Simulation summary

Formula & Space group & Case & Functional & Quantum efficiency at a wavelength of 193 nm [%] \\
\hline
AlN & Pbam, no. 55 & wavelength: 193, thickness: 2000, diameter: 80, bias: 5, gap: HSE06, bands: semilocal & a photodiode's simulation (drift-diffusion, with HSE06's gap and AMSET on r2SCAN's bands) & 100 \\